Compound; Space group; System; Method; Remark; Classical barrier to hole trapping by the defect in charge state -1, from configuration-coordinate curves [eV]; Hole capture barrier from Marcus theory (initial charge state -1) [eV]
HfO2; Pca21; Lu on Hf's site, net spin 1 μB at charge 0 and 0 μB at charge -1; HSE06; "the same atoms are lower as another defect; from an extrapolated curve; such barriers missed their lab check, and real ones can be far lower"; 0.05; 0.07